ωB97X-D3(BJ) run on entrance-channel complex of the gas-phase W(CH3)6 + HCOOH → W(HCOO)(CH3)5 + CH4 protolysis, S = 0 finished: r_H–C (bond formed during the reaction) = 2.27 Å, hydrogen-carbon bond order from Mayer analysis for the bond that the reaction forms = 0.04
ωB97X-D3(BJ) run on gas-phase protonolysis TS for Ti(CH3)Cl3 + HCOOH → Ti(HCOO)Cl3 + CH4, singlet pathway finished: incipient H–C bond distance = 1.44 Å, Mayer bond order of the incipient H···C bond = 0.37
ωB97X-D3(BJ) run on gas-phase protonolysis TS for Al(CH3)2I + HI → Al(CH3)I2 + CH4, singlet pathway finished: incipient H–C bond distance = 1.70 Å, Mayer bond order of the incipient H···C bond = 0.17
ωB97X-D3(BJ) run on the transition state of the gas-phase protolysis Rh(EtCp)(cod) + HCl → Rh(cod)Cl + EtCpH, singlet path; EtCpH: 1-ethylcyclopentadiene, cod: 1,5-cyclooctadiene finished: incipient H–C bond distance = 1.24 Å, Mayer bond order of the incipient H···C bond = 0.60
ωB97X-D3(BJ) run on the transition state of the gas-phase protolysis Ta(CH3)(NH2)2Cl2 + NH3 → Ta(NH2)3Cl2 + CH4, singlet path finished: incipient H–C bond distance = 1.42 Å, Mayer bond order of the incipient H···C bond = 0.44
ωB97X-D3(BJ) run on the transition state of the gas-phase reaction Hf(CH3O)3Cp + SiH(OSiH3)3 → Hf(Si(OSiH3)3)(CH3O)3 + CpH, singlet path; second reactant: a molecular model of a hydride; surface modeled: silica (remark: another of the model's groups binds in the highest saddle, which may lie too low) finished: incipient H–C bond distance = 1.12 Å, Mayer bond order of the incipient H···C bond = 0.84
ωB97X-D3(BJ) run on entrance-channel complex of the protolysis In(CH3)3(g) + HN(CH3)2(g) → In(N(CH3)2)(CH3)2(g) + CH4(g), S = 0 finished: r_H–C (bond formed during the reaction) = 3.36 Å, hydrogen-carbon bond order from Mayer analysis for the bond that the reaction forms = 0.00
ωB97X-D3(BJ) run on intermediate of the gas-phase protolysis Ru(CH2CHCH2)2(cod) + HI → Ru(CH2CHCH2)(cod)I + CH3CHCH2, singlet, whose only reacting bonds are the old Ru-C and the new H-C; cod: 1,5-cyclooctadiene finished: r_H–C (bond formed during the reaction) = 1.18 Å, hydrogen-carbon bond order from Mayer analysis for the bond that the reaction forms = 0.69
ωB97X-D3(BJ) run on transition state of the gas-phase protolysis Pt(CH3)(NH2)2Cp + NH3 → Pt(NH2)3Cp + CH4, singlet pathway finished: incipient H–C bond distance = 1.33 Å, Mayer bond order of the incipient H···C bond = 0.53
ωB97X-D3(BJ) run on the transition state of the gas-phase protolysis Ga(C2H5)2Cl + HCl → Ga(C2H5)Cl2 + C2H6, singlet path finished: incipient H–C bond distance = 1.54 Å, Mayer bond order of the incipient H···C bond = 0.25
ωB97X-D3(BJ) run on product complex of the gas-phase protolysis Ru(dmpd)2 + N2H4 → Ru(NH2NH)(dmpd) + Hdmpd, singlet; Hdmpd: 2,4-dimethyl-1,3-pentadiene, dmpd: 2,4-dimethylpentadienyl finished: r_H–C (bond formed during the reaction) = 1.10 Å, hydrogen-carbon bond order from Mayer analysis for the bond that the reaction forms = 0.94
ωB97X-D3(BJ) run on the product complex of the gas-phase protolysis Pt(MeCp)(CH3)3 + CH3CH2OH → Pt(CH3CH2O)(CH3)3 + MeCpH, singlet; MeCpH: 1-methylcyclopentadiene finished: r_H–C (bond formed during the reaction) = 1.10 Å, hydrogen-carbon bond order from Mayer analysis for the bond that the reaction forms = 0.92
ωB97X-D3(BJ) run on intermediate of the gas-phase protolysis Ti(CH3)2Cp2 + HI → Ti(CH3)2CpI + CpH, singlet electronic state, Ti still bonded to C and H newly bonded to C, no other reacting bonds present finished: r_H–C (bond formed during the reaction) = 1.19 Å, hydrogen-carbon bond order from Mayer analysis for the bond that the reaction forms = 0.64